We ran DFT-LDA on LaLuY2O6 (Pm) and found that its calculated band gap is 3.92 eV.
We ran LAK on Ir2Mg3 (P-3m1) and found that its D(E) averaged from about 0.2 eV below to about 0.2 eV above EF is 0.860 states/eV per atom.
When SrGa₄O₇ (C2/c) (+1.5% uniaxial strain along [010]) is calculated with r2SCAN+D3(BJ)-ATM, the softest optical mode frequency at q = 0 (negative if unstable) is 73.65 cm^-1, the average high-frequency dielectric constant is 3.111 and the directionally averaged long-wavelength refractive index is 1.764.
When SrCaNi₂Zn (Imm2) is calculated with r²SCAN, the cell volume per atom is 20.4 Å^3/atom.
We ran GGA-PBEsol on KNa₂AuO₂ (Pnnm) and found that its softest optical mode frequency at q = 0 (negative if unstable) is 53.45 cm^-1.
When CdGa4Sb4Se (R3m) is calculated with r²SCAN, the harmonic mean of the directional hole effective masses is 0.069 m₀.
We ran r²SCAN on Ta₃In (P4/mmm) (+2.4% biaxial strain in the (100) plane) (remark: without LO-TO splitting) and found that its ω_max(Γ) is 177 cm^-1.
We ran r²SCAN on CaPbSO₆ (P312) (remark: doubtful) and found that its harmonic mean of the directional hole effective masses is 4.779 m₀.
We ran GGA-PBEsol on K₂YBiS₄ (P2/m) and found that its elastic-constant Debye temperature TD is 288.8 K.
We ran revPBE0 on Al₄BAs₅ (R3m) and found that its calculated smallest direct gap is 1.808 eV.
When Ba4SeTe3 (Pmmm) (at 4.5 GPa) is calculated with r²SCAN, the cell volume per atom is 37.8 Å^3/atom.
We ran r2SCAN+SOC on Co₃Ge (Pm3̄m) and found that its net magnetization is 1.20 Bohr magnetons per atom.
When Rh₅Ru (P4/mmm) is calculated with DFT-LDA (remark: doubtful: it includes the strain energy of another functional's geometry), the enthalpy of formation is 0.02 eV atom⁻¹.
When RuTiCN (Amm2) is calculated with r²SCAN, the enthalpy of formation is -0.36 eV atom⁻¹.
When Y₂Mn₂CSi₂ (C2/m) (at 1.5 GPa) is calculated with r²SCAN, the D(E) averaged from about 0.2 eV below to about 0.2 eV above EF is 0.477 states/eV per atom, the spin polarization near EF is -18.66 % and the largest on-site spin moment is 1.792 μB.
When Ni₃Pb (I4/mmm) is calculated with HSE, the D(E) averaged from about 0.4 eV below to about 0.4 eV above EF is 0.458 states/eV per atom and the highest phonon frequency at q = 0 for the cell used in the calculation is 238.7 cm^-1.